Simulation summary

When the product-side complex on the gas-phase ligand-exchange pathway from Ga(C₂H₅)₃ + Si₂H₆ to GaH(C₂H₅)₂ + CH₃CH₂SiH₂SiH₃ (spin singlet) is calculated with ωB97M-V//ωB97X-D3(BJ) (remark: not checked against measurements), the H − H(separated reactants) at 298 K is -37.3 kJ mol⁻¹.
When the gas-phase pre-insertion complex of TaBr₅ and SiCl₂ leading to Ta(SiBrCl₂)Br₄ (spin singlet) is calculated with r2SCAN-D4//ωB97X-D3(BJ) (remark: not checked against measurements), the H − H(separated reactants) at 298 K is -70.3 kJ mol⁻¹.